Calculated properties

Ba2SrS3 (Immm) by HSE06 => a 4.436 angstrom, b lattice parameter 6.303 angstrom, unit-cell parameter c 13.35 angstrom, density 4.079 g/cm³, average nearest-neighbor distance 3.103 angstrom